First-principles data

compound & system & method & remark & Arrhenius activation energy of the surface reaction starting from the adsorbed state at 250 °C [eV] & log k (base 10, k in s⁻¹) for the surface reaction from the adsorbed state at 250 °C & lg(k_rev/s⁻¹), T = 250 °C & base-10 logarithm of the reactive sticking coefficient, 250 °C \\
\hline
amorphous SiO2 with 4.1 OH per nm² & reaction O-H* + Hf(NMe2)4 → O-Hf(NMe2)3* + HNMe2 (Hf(NMe2)4 = tetrakis(dimethylamido)hafnium) at a full inhibitor layer of trimethoxy(phenyl)silane (bound by SiPh(OMe)3 + H* → SiC8H11O2* + CH4O; 2.1 per nm²), less one molecule per cell,, 1.45 nm² cell, gas at 10 Pa & transition-state theory on optB88-vdW//r2SCAN+rVV10 & not checked against measurements; a higher saddle may lie on the way; an unconfirmed saddle; one patch of a glass that a learned potential made; the reference layer relaxed to a lower form; the slab has a lower form; with estimated vibrations & 0.18 & 9.1 & 0.2 & 0.0 \\